wurtzite AlN (space group P63mc), at 4 GPa / PBE / minimum optical phonon frequency ω_min at the Γ point (imaginary modes negative): 237.1 cm^-1
B32 LiAl, under 15 GPa / LDA (remark: doubtful) / DOS within ~0.2 eV of EF: 0.141 states/eV per atom
NbVFe2Sb2 (space group P-4m2) / PET-OMAD-S (machine-learned potential) / B0: 179 GPa
Cu3Al (space group Pm-3n, #223), at the lattice parameters of Mo3Al / r2SCAN (remark: doubtful) / DOS within ~0.2 eV of EF: 0.287 states/eV per atom
GeC (space group R-3m, #166), +2% uniaxial deformation along [1-100] / PBEsol (remark: doubtful) / CBM effective mass: 0.29 m_e
zinc-blende BP (space group F-43m), +2.4% uniaxial strain along [001] / PET-MAD-S 1.6+D3(BJ) (machine-learned potential) / energy relative to the unstrained structure: 6.343 meV atom⁻¹ / uniaxial stress (tension positive): 7.347 GPa
rock salt CdS / r²SCAN+D4 / calculated band gap: 0.73 eV; vs experimental value: CdS (phase not stated): band gap = 2.4 eV (bulk macrocrystals)
Sr4TeS3 (space group Pm-3m, #221) / SCAN / volume per atom: 30.3 A^3/atom
Li2CP2 (space group I4/mmm) / PBEsol (remark: without LO-TO splitting) / ω_max(Γ): 1234 cm^-1
MgZn2O3 (space group I-4m2, #119) / PBEsol / minimum optical phonon frequency ω_min at the Γ point (imaginary modes negative): 115.6 cm^-1 / lattice thermal conductivity at 300 K, averaged over x, y and z: 31.36 W/(m·K) / basal-plane (⊥ c) lattice thermal conductivity at T = 300 K: 34.70 W/(m·K) / average lattice thermal conductivity of the isotopically pure crystal at 300 K: 33.72 W/(m·K)
BGaP2 (space group R3m, #160) / r2SCAN / shear sound speed (polycrystalline): 4.761 km s⁻¹ / elastic-constant Debye temperature TD: 623.5 K
calcite-type GaBO3 / PET-OMat-S (machine-learned potential) / B0: 177 GPa